formula, symmetry, system, functional, remark, surface energy [J/m2]
(100)-oriented intermetallic BaRhIrSn2 surface, "P4/nmm, No. 129", 4.6 Å thick layer, r²SCAN+SOC, doubtful: it includes the strain energy of another functional's geometry, 0.8
FePd2Cu, I4/mmm, "(100) surface, 5.8 Å film", r2SCAN, -, 1.9
potassium strontium antimonide (KSrSb), "P63/mmc, No. 194", "(10-10) surface plane, 5.0 Å thick layer", PET-OMat-S (machine-learned potential), -, 0.7
Sr2IrO3, Immm, "(100) surface, 7.3 Å film", vdW-DF-cx, -, 1.5
barium vanadium oxide (BaV2O6), "C2/m, No. 12", "(010) surface plane, 3.7 Å thick layer", HSE06, doubtful: it includes the strain energy of another functional's geometry, 0.2
(110)-oriented LiCN surface, "Pnma, No. 62", 10.1 Å thick layer, PBEsol+D3(BJ), doubtful: it includes the strain energy of another functional's geometry, 0.4
Mo2Ni, I4/mcm, "(101) surface, 9.2 Å film", LDA, doubtful: it includes the strain energy of another functional's geometry, 3.1
(110)-oriented intermetallic Mo2RuCu surface, "P4mm, No. 99", 9.0 Å thick layer, r2SCAN, -, 2.1
(100)-oriented intermetallic CaNbIr2Al surface, "I-4m2, No. 119", 4.1 Å thick layer, SevenNet-0 (machine-learned potential), -, 1.2
NdScGe, I4/mmm, "(001) surface, 7.9 Å film", SevenNet-0 (machine-learned potential), -, 0.5
strontium tin oxide (Sr2SnO4), "Cmce, No. 64", "(110) surface plane, 5.2 Å thick layer", HISS, doubtful: it includes the strain energy of another functional's geometry, 1.2
Pt2AuZn6, C2/m, "(001) surface, 15.7 Å film", HSE06, doubtful: it includes the strain energy of another functional's geometry, 1.1
AgInBi, F-43m, "(110) surface, 4.8 Å film", PET-OMAD-S (machine-learned potential), -, 0.5
uranium rhodium germanide (URh2Ge2), "P4/nmm, No. 129", "(100) surface plane, 6.2 Å thick layer", HSE03, not the ground state; doubtful: it includes the strain energy of another functional's geometry, 1.5
(110)-oriented intermetallic MgHfNiZn surface, "F-43m, No. 216", 11.1 Å thick layer, PET-OMat-S (machine-learned potential), -, 1.4
titanium niobium silicide (Ti2NbSi6), "C222, No. 21", "(001) surface plane, 13.1 Å thick layer", MACE-MPA-0 (machine-learned potential), -, 1.8